Simulation summary

[DFT-r2SCAN] cubic Si (space group Fd3̄m), (111) cleavage, cleaved between atomic layers spaced 2.36 Å apart (remark: on a k-mesh that may miss the band edges): computed band gap (at a rigid opening of 0.15 Å) = 0.90 eV, computed band gap (at a rigid opening of 0.3 Å) = 0.88 eV, computed band gap (at a rigid opening of 0.45 Å) = 0.85 eV, computed band gap (at a rigid opening of 0.6 Å) = 0.79 eV, computed band gap (at a rigid opening of 0.8 Å) = 0.70 eV, computed band gap (at a rigid opening of 1.05 Å) = 0.53 eV
[HSE06 on r²SCAN geometries] AlN (space group P63mc), ordered alloy with Sc on 1 of 2 Al sites, wurtzite structure, neutral AlScN2 cell of symmetry P3m1, Sc fills whole (0001) planes, in tension along [0001], other stresses relaxed (remark: on a coarse k-mesh that may miss the band edges): band gap (from the highest filled to the lowest empty level, so zero if the guest adds carriers, at r2SCAN's highest stress) = 3.28 eV